{"compound": "amorphous SiO2 with 4.1 OH per nm², carrying the product of O-H* + MoCp2H2 → O-MoH(C5H5)2* + H2", "system": "reaction MoH(C5H5)2* + H2 → MoH2(C5H5)2* + H* (with that H on an atom that held the fragment), 1.45 nm² cell", "method": "optB88-vdW//r²SCAN+rVV10", "remark": "not checked against measurements; an approximate top, which may be no true saddle; one patch of a glass that a learned potential made; the precursor's own reaction is doubtful; the slab has a lower form", "energy barrier with respect to the adsorbed state [eV]": 1.22, "ΔETS (vs. separated reactants) [eV]": 1.06}